First-principles data

## O diffusion into the stepped Ru(10$\bar{1}$5) surface, initial state: most stable surface site, final state: most stable subsurface site down to 2.15 Å, moving atom: the most weakly adsorbed of 15 O per cell (14.8 nm⁻²), others remain adsorbed
RPBE on rescaled rev-vdW-DF2 geometries results
remark: not checked against measurements; the highest saddle may be that of a move along the surface
overall classical barrier height (ZPE excluded): 2.20 eV

## inward transport of atomic sulfur at the ZrSi$_{2}$ (021) facet terminated by silicon, axis convention c < a < b, 1.6 atoms/nm² of S, most stable adsorption site to most stable site at depth ≤ 2.58 Å
BEEF-vdW on rescaled rev-vdW-DF2 geometries results
remark: not checked against measurements
overall classical barrier height (ZPE excluded): 4.85 eV